DFT results

We ran r2SCAN on NbRuAs (space group F4̄3m) and found that its directional harmonic mean hole mass ⟨1/mh*⟩⁻¹ is 0.602 m₀.

We ran SevenNet-l3i5 (machine-learned potential) on BaIrF₆ (space group R3̄m) (biaxially strained by +0.75% in the (112̄0) plane) (remark: without LO-TO splitting) and found that its top zone-centre optical mode is 574 cm-1.

When Ga3AlSb3As (space group Pm) is calculated with r2SCAN, the heat of formation is -0.3 eV/atom.

When In₂Al₂N₃As (space group Cmm2) is calculated with r2SCAN, the lowest ω_opt(Γ) (< 0 if imaginary) is 90.23 cm-1.

When Na3AsS4 (space group Pmn21) is calculated with LDA (remark: doubtful: it includes the strain energy of another functional's geometry), the heat of formation is -0.8 eV/atom.

When SnGe₄Si (space group P3m1) is calculated with HSE06 (remark: doubtful: it includes the strain energy of another functional's geometry), the heat of formation is 0.1 eV/atom.

We ran MACE-MPA-0 (machine-learned potential) on SrHfPd₂ (space group P4/mmm) and found that its G_VRH is 32.71 GPa, its E_VRH is 84.26 GPa, its C11 is 119.9 GPa, its C12 is 52.19 GPa, its C13 is 33.31 GPa and its C33 is 119.7 GPa.

We ran HSE06 on Sn2PbSi (space group P3m1) and found that its lowest ω_opt(Γ) (< 0 if imaginary) is 24.52 cm-1.

When Li2MgHgF6 (space group R3) (+3% uniaxial strain along [0001]) is calculated with MACE-MPA-0 (machine-learned potential), the volume is 12 Å³ per atom.

When B₅P₃AsSb (space group R3m) is calculated with GFN1-xTB (tight binding), the volume is 13 Å³ per atom.

When RuNi₂Al₃ (space group P3̄m1) is calculated with SevenNet-l3i5 (machine-learned potential), the bulk modulus K is 180 GPa.

When ScAlN₂ (space group P4̄m2) ((110) plane strained biaxially by +2%, remaining dimensions unchanged) is calculated with r2SCAN, the E_strained − E_unstrained is 10.70 meV per atom and the mean in-plane normal stress in the tension-positive convention is 6.931 GPa.